DFT results

LDA gives CsRbSbF5 (Amm2) a V/N of 18.6 Å3/atom.
AM05+SOC gives L21 Co2FeGe (+1.6% [111] uniaxial strain) a calculated electronic band gap of 0.00 eV.
HISS+SOC gives Au2BaO4 (I4_1/a) a calculated electronic band gap of 3.97 eV.
HSE06 predicts that Rh3SbZn2 (P-3m1) has a DOS within ~0.2 eV of E_F of 0.327 states/eV per atom.
PBEsol gives GaInO6Sc2 (P-3m1) (pressurized to 1.5 GPa) a V/N of 12.0 Å3/atom.
PBEsol gives Ga4LuTi2 (I4/mmm) (remark: without LO-TO splitting) a maximum zone-center phonon frequency (no LO-TO splitting) of 306 cm-1.
PBEsol predicts that CK3N4NaSi (Cm) (remark: doubtful: the cell and its end members may not have kept one structure) has a mixing energy relative to K4SiCN4 and Na4SiCN4 in the C2/m structure of 16.92 meV/atom.
PET-OMAD-S (machine-learned potential) predicts that Cd6SeSTe4 (C2) has a shear modulus (VRH average) of 17.41 GPa, an E_VRH of 46.83 GPa, a polycrystalline Poisson's ratio ν (Hill average) of 0.345, a speed of sound (longitudinal, polycrystalline) of 3.387 km/s, an isotropic aggregate V_S of 1.647 km/s and an elastic Debye temperature θ_D of 181.6 K.
HSE06 gives Al2CaLa (Fm-3m) a DOS within ~0.2 eV of E_F of 0.555 states/eV per atom, a mean carrier speed at the Fermi energy of 5.887 10⁵ m/s, a shear modulus (VRH average) of 32.59 GPa, an E_VRH of 79.14 GPa, an elastic constant C11 of 66.16 GPa and an elastic constant C12 of 36.14 GPa.
r²SCAN gives Se2SnTe2Zn3 (Amm2) a heat of formation of -0.51 eV per atom.
PET-OMAD-S (machine-learned potential) predicts that Cd5S3SeTe (Imm2) has a V/N of 27.1 Å3/atom.
r²SCAN gives Ba2O6PbSn (C2/m) (remark: doubtful) a directional harmonic mean hole mass ⟨1/m_h*⟩⁻¹ of 1.735 m0.
HSE06 predicts that La3MgY2 (P4/mmm) (remark: doubtful: it includes the strain energy of another functional's geometry) has a heat of formation of 0.00 eV per atom.
r²SCAN predicts that MoNbRu (P3m1) has a DOS within ~0.2 eV of E_F of 1.188 states/eV per atom, a mean carrier speed at the Fermi energy of 3.877 10⁵ m/s, a Drude plasma energy ħω_p averaged over directions of 6.633 eV, a bare in-plane plasma frequency ω_p,ab of 6.384 eV, an unscreened plasma frequency along c of 7.105 eV and a ρ_0λ averaged over transport directions of 5.866 10⁻¹⁶ Ω m².
TM gives Hf2RhAu3 (P4mm) (-0.5% uniaxial strain along [110]) a V/N of 17.4 Å3/atom.
r2SCAN+rVV10 gives ordered Si0.25Ge0.75 (R3m) (-3% (0001) biaxial strain) a V/N of 20.8 Å3/atom.